First-principles data

Within DFT (PBEsol), Mg2SnSiO6 (Cm, no. 8) is found to have a low-frequency dielectric constant of 10.0. α-quartz BeF2 (P3121) (+2.25% shear strain between [11-20] and [0001]) was studied in DFT (PBE), where its low-frequency dielectric constant equals 3.4. HfZrGe2O8 (P-4m2) (on the lattice of HfZrTi2O8) was studied in DFT (PBEsol), where its low-frequency dielectric constant equals 15.4. Within DFT (PBE), double perovskite Ba2ZnMoO6 is found to have a low-frequency dielectric constant of 48.8.